DFT results

r2SCAN predicts that a (0 0 1)-oriented NiCu$_{44}$Ge$_5$ surface [Pmm2] has a r2SCAN molecular adsorption energy of H$_2$O of -0.68 eV.

r2SCAN predicts that a (0 0 1)-oriented Ir$_6$ZnAl$_5$ surface [Immm] has a r2SCAN molecular adsorption energy of H$_2$O of -0.52 eV.

r2SCAN predicts that a (1 1 2)-oriented ScCoPt$_5$Sn surface [P4/mmm] has a r2SCAN molecular adsorption energy of H$_2$O of -1.04 eV.

r2SCAN predicts that a (1 0 0)-oriented Li$_2$LaOs$_2$O$_7$ surface [Cmc2$_1$] has a r2SCAN molecular adsorption energy of H$_2$O of -1.09 eV.

r2SCAN gives a (0001)-oriented Zr$_4$Pb$_3$C$_2$ surface [P-6m2] a r2SCAN molecular adsorption energy of H$_2$O of -0.09 eV.

r2SCAN predicts that a (1 3 0)-oriented Hf$_4$ZnN$_2$ surface [Cmcm] has a r2SCAN molecular adsorption energy of H$_2$O of -0.99 eV.

r2SCAN predicts that a (0 0 1)-oriented Co$_4$GeB surface [Pnma] has a r2SCAN molecular adsorption energy of H$_2$O of -0.61 eV.

r2SCAN gives the (111) surface of Ni2P [Fm-3m] a r2SCAN molecular adsorption energy of H$_2$O of -0.44 eV.

r2SCAN predicts that a (0 0 1)-oriented Mn$_3$N surface [I4/mmm] has a r2SCAN molecular adsorption energy of H$_2$O of -0.37 eV.

r2SCAN gives the (001) surface of W3Al [P4/nmm] a r2SCAN molecular adsorption energy of H$_2$O of -0.61 eV.

r2SCAN gives a (0 0 1)-oriented Cu$_3$Ga$_4$Se$_8$ surface [I-4m2] a r2SCAN molecular adsorption energy of H$_2$O of -0.57 eV.

r2SCAN gives the (11-20) surface of LaY2In3O9 [P63cm] a r2SCAN molecular adsorption energy of H$_2$O of -1.15 eV.

r2SCAN predicts that a (1 1 2)-oriented Rh$_3$Pt$_2$Ga$_2$ surface [Ibam] has a r2SCAN molecular adsorption energy of H$_2$O of -0.69 eV.

r2SCAN gives a (0 0 1)-oriented ordered TiGe$_{0.5}$Si$_{1.5}$ surface [Amm2] a r2SCAN molecular adsorption energy of H$_2$O of -0.37 eV.

r2SCAN gives the (010) surface of Co5Ni3Pt7 [Cmmm] a r2SCAN molecular adsorption energy of H$_2$O of -0.29 eV.

r2SCAN predicts that a (0001)-oriented Hf$_4$N$_5$ surface [R-3m] has a r2SCAN molecular adsorption energy of H$_2$O of -0.53 eV.

r2SCAN predicts that a (1 1 0)-oriented NbIn$_4$ surface [Im-3m] has a r2SCAN molecular adsorption energy of H$_2$O of -0.79 eV.

r2SCAN predicts that a (0001)-oriented Zr$_{16}$N$_{17}$ surface [R-3m] has a r2SCAN molecular adsorption energy of H$_2$O of -0.34 eV.

r2SCAN gives a (0 0 1)-oriented Th$_3$As$_5$S surface [C2/m] a r2SCAN molecular adsorption energy of H$_2$O of -0.82 eV.

r2SCAN gives the (0001) surface plane of ikunolite (Bi$_4$S$_3$) a r2SCAN molecular adsorption energy of H$_2$O of -0.17 eV.

r2SCAN gives a (0 0 1)-oriented LiSi$_8$As$_3$ surface [P2$_1$/m] a r2SCAN molecular adsorption energy of H$_2$O of -1.07 eV.

r2SCAN predicts that a (0 0 1)-oriented Ir$_{10}$Au$_{22}$Be$_{15}$ surface [P2/m] has a r2SCAN molecular adsorption energy of H$_2$O of -0.24 eV.

r2SCAN gives a (0 0 1)-oriented Ba$_3$SrSn$_2$RuO$_{10}$ surface [P4/nmm] a r2SCAN molecular adsorption energy of H$_2$O of -0.80 eV.

r2SCAN gives the (001) surface of Ni2Cu49Ge6 [C2/m] a r2SCAN molecular adsorption energy of H$_2$O of -0.47 eV.